First-principles data

Formula & Space group & System & Functional & Lowest optical phonon at the zone centre (negative if imaginary) [cm⁻¹] \\
\hline
ordered Ba0.5Sr0.5In0.25Ga0.75Al & I4mm & strained +1.5% in shear between [110] and [001] & GGA-PBEsol & 64.11 \\